Computed values

## LaAgCoGe2(100) surface (space group I-4m2, #119), 6.3 Å thick film
GGA-PBEsol results
magnetic moment per atom: 0.02 μB/atom

## NiSi2, (111) film, about 9 Å thick, with V for the outermost Si
GGA-PBEsol results
magnetic moment per atom: 0.29 μB/atom

## Fe2HfO4 (space group Fd-3m, #227)
GGA-PBE results
magnetic moment per atom: 1.14 μB/atom

## PdNi, (110)-oriented film, roughly 9 Å in thickness, a {100} face of the cubic parent, outermost palladium substituted with ruthenium
r²SCAN results
magnetic moment per atom: 0.98 μB/atom

## 1T-VTe2 (space group P-3m1), sheet, 1 layer
DFT-LDA results
magnetic moment per atom: 0.20 μB/atom

## TiVNb2O8 (space group Immm, #71)
GGA-PBEsol results
magnetic moment per atom: 0.20 μB/atom

## PrRu3C2 (space group P6/mmm, #191)
GGA-PBE results
magnetic moment per atom: 0.30 μB/atom

## iron selenide, (10-10)-oriented film, approx. thickness 10 Å, Te instead of the outermost Se
GGA-PBE results
magnetic moment per atom: 0.93 μB/atom

## iron monoantimonide(10-10) surface (space group P6_3/mmc, #194), 3.4 Å thick film
GGA-PBE results
magnetic moment per atom: 1.20 μB/atom

## MoWP2O10 (space group P4mm)
GGA-PBE results
remark: doubtful: the run may have ended in a false, metastable or unconverged electronic or spin state
magnetic moment per atom: 0.00 μB/atom

## KFe2As2(101) surface (space group I4/mmm, #139), 7.2 Å thick film
GGA-PBE results
magnetic moment per atom: 0.65 μB/atom

## FeCoNi2(110) surface (space group Pmmm, #47), 6.0 Å thick film
DFT-LDA results
magnetic moment per atom: 1.42 μB/atom

## CoNi5Cu2 (space group Pm, #6)
GGA-PBEsol results
magnetic moment per atom: 0.56 μB/atom

## lead iron tantalate (space group Fm-3m, #225)
r²SCAN results
remark: not the ground state
magnetic moment per atom: 0.50 μB/atom

## Mn3Sn(0001) surface (space group P6_3/mmc, #194), 8.6 Å thick film
optB86b-vdW results
magnetic moment per atom: 1.72 μB/atom

## CoS2 (space group Pa-3), (001) surface, 5.4 Å film
GGA-PBEsol results
magnetic moment per atom: 0.33 μB/atom